Simulation summary

At the DFT-r2SCAN level, rhombohedral Hf₆NO [R3̄] (under 6 GPa pressure) shows a DOS within ~0.2 eV of EF of 0.411 states/eV per atom.
According to WC, cubic Sc₂RuCu [Fm3̄m] has a DOS within ~0.2 eV of EF of 0.558 states/eV per atom and a mean Fermi speed of 5.373 10⁵ m/s.
At the DFT-PBEsol level, monoclinic MnAu₃Al [P2₁/m] shows a DOS within ~0.2 eV of EF of 0.288 states/eV per atom, a spin polarization ratio near the Fermi energy of -4.51 % and a maximum spin magnetic moment on a single atom of 3.824 μB.
At the DFT-r2SCAN level, CrFe5Cu2 [I4/mmm] (remark: doubtful) shows a DOS within ~0.2 eV of EF of 0.690 states/eV per atom, a spin polarization ratio near the Fermi energy of -61.69 %, a single-crystal elastic constant C11 of 100.0 GPa, a single-crystal elastic constant C12 of 106.2 GPa, a single-crystal elastic constant C13 of 102.8 GPa and a single-crystal elastic constant C33 of 226.5 GPa.
According to PBEsol+SOC, monoclinic Y₄SnPTe₂ [P2/m] has a DOS within ~0.2 eV of EF of 0.341 states/eV per atom.
According to rMGGAC, orthorhombic Fe₃Pt₄In [Pmmm] (remark: doubtful) has a DOS within ~0.2 eV of EF of 0.968 states/eV per atom, a spin polarization ratio near the Fermi energy of -12.09 % and a maximum spin magnetic moment on a single atom of 3.350 μB.
At the DFT-HSE06 level, tetragonal CaRuC [P4/nmm] shows a DOS within ~0.2 eV of EF of 0.277 states/eV per atom.
At the DFT-r2SCAN level, tetragonal Zr₈Mo [I4/mmm] shows a DOS within ~0.2 eV of EF of 1.535 states/eV per atom.